Computed values

Si (silicon), (As_Si–Pt_Si) defect complex, charge 0, spin 1/2, about Cs symmetry, nucleus: Si with 1 Pt at 2.33 Å and 3 Si at 2.33 to 2.40 Å, 2.33 Å from the atom with the most spin, mean of 2 alike by PBEsol on HSE06 geometries (remark: the isotropic part lacks core polarization) => isotropic HFCC of ²⁹Si -49.4 MHz, ²⁹Si anisotropic hyperfine parameter b (with A∥ = a + 2b) -12.9 MHz
4H-silicon carbide [#186], (B_C–B_Si) defect complex, 4H polytype, charge -1, spin 1/2, on the hexagonal site of Si and the quasi-cubic site of C, about Cs symmetry, nucleus: Si with 4 C at 1.88 to 1.90 Å, 4.65 Å from the atom with the most spin, mean of 2 alike by PBEsol on HSE06 geometries (remark: the isotropic part lacks core polarization) => isotropic HFCC of ²⁹Si -21.1 MHz, ²⁹Si anisotropic hyperfine parameter b (with A∥ = a + 2b) -3.88 MHz
beta-silicon nitride [#176], (C_N–Ge_Si) defect complex, charge 0, spin 1/2, on the N site with 3 Si at a mean 1.73 Å, about Cs symmetry, nucleus: Si with 4 N at 1.72 to 1.75 Å, 3.45 Å from the atom with the most spin, mean of 2 alike by DD-PBE0 on HSE06 geometries (remark: the isotropic part lacks core polarization) => isotropic HFCC of ²⁹Si 2.46 MHz, ²⁹Si anisotropic hyperfine parameter b (with A∥ = a + 2b) -0.47 MHz